First-principles data

| compound | space group | case | functional | remark | result |
|---|---|---|---|---|---|
| Ca3Pt2Au (100) | Cmmm | 9.8 Å thick film | optPBE-vdW | - | WF 3.0 eV |
| CsKCdPb | Ama2 | Ga substituting for Pb, 1 in 8 | HISS | - | net μ_spin per cell 1 μB; maximum site-projected spin moment 0.165 μB |
| Ni4AuAl3 | P4/mmm | Pb substituting for Al (site 1 of 3), 1 in 12 | DFT (r2SCAN) | - | a-axis length 3.978 Å; cell length c 6.380 Å; average distance from the impurity site to the 8 nearest atoms 2.556 Å; change in cell volume per atom 2.863 % |
| PdAuAg | - | thin (100)-oriented layer, approximately 9 Å thick, indexed in the ordered unit cell, with Cu on the outermost Ag sites | hybrid DFT (HSE06) | - | WF 4.9 eV |
| K2FeGeTe4 | I-42m | Cu_Fe, sublattice concentration 1/4 | hybrid DFT (HSE06) | doubtful | theoretical largest energy gap near the Fermi level 0.640 eV; theoretical energy gap between occupied and unoccupied states 0.640 eV |
| BaMgAg | P4/nmm | - | SevenNet-l3i5 (machine-learned potential) | - | bulk modulus 20 GPa |
| niobium(III) oxide | C2/c | Ta_Nb, 25% Ta-doped | PBEsol+DMFT | - | maximum long-time d-shell magnetic moment in the paramagnetic phase 0.077 μB; highest instantaneous on-site magnetic moment of the d electrons 1.513 μB |
| MoFePt14 | P4/mmm | v_Pt^× (site 4 of 5), 32 atoms per supercell | PBEsol+DMFT | doubtful: differences from other cells or methods may come from unequal k-meshes, smearings or other settings | maximum long-time d-shell magnetic moment in the paramagnetic phase 2.947 μB; highest instantaneous on-site magnetic moment of the d electrons 3.081 μB |